| crystal | symmetry | system | method | remark | result |
|---|---|---|---|---|---|
| monoclinic HfO2 | P21/c | S on O's site next to Sr on Hf's site, charge +1, spin 1/2, on the O site with 3 Hf at a mean 2.08 Å, about C1 symmetry, nucleus: Sr with 6 O at 2.25 to 2.51 Å and 1 S at 2.74 Å, part of the defect, 2.74 Å from the atom with the most spin | HSE06 | this charge is never the stable one | quadrupole coupling eQVzz/h of ⁸⁷Sr 77.9 MHz; field-gradient asymmetry η 0.73; net spin on the atom (in its Voronoi cell) 0.020 electrons; net p spin on the atom (in its PAW sphere) 0.003 electrons; net d spin on the atom (in its PAW sphere) 0.012 electrons; net f spin on the atom (in its PAW sphere) 0.002 electrons |
| WC | P-6m2 | Os migration by the vacancy mechanism, on W's site, paired with a vacancy of W | r²SCAN | not checked against measurements; activation energies built on it missed their lab check | migration barrier (along [001]) 4.34 eV; upper bound on the migration barrier (in all three dimensions) 4.77 eV; top of the highest hop in which the guest moves (above the lowest guest-vacancy pair) 3.11 eV |
| 2H-aluminium nitride | - | vanadium replacing Al, charge +1, spin 1/2, about Cs symmetry, nucleus: N with 1 V at 1.91 Å and 3 Al at 1.92 to 1.93 Å, 1.91 Å from the atom with the most spin, mean of 3 alike | PBEsol on HSE06 geometries | not a gapped ground state in this method; sensitive to the k-mesh | isotropic ¹⁴N hyperfine coupling a -3.61 MHz; axial ¹⁴N hyperfine coupling b (A∥ = a + 2b) 0.85 MHz; quadrupole coupling eQVzz/h of ¹⁴N -0.20 MHz; net spin on the atom (in its Voronoi cell) 0.010 electrons |
| non-crystalline Ga-Zn oxide of metal composition Ga:Zn = 1:2 | - | O atom (bonded to 2 Ga and 1 Zn; 2.85 Å from the defect) at interstitial H (charge -1; as H on metal; nearest metals Zn at 1.7 Å, Ga at 1.8 Å, Ga at 2.7 Å, Zn at 2.8 Å and Zn at 3.0 Å) | r²SCAN | such values missed their lab check; a learned potential made the glass; usually not the lowest form at this charge; includes a lasting rearrangement of the glass | quadrupole coupling C_Q of ¹⁷O 5.93 MHz; field-gradient asymmetry η 0.47 |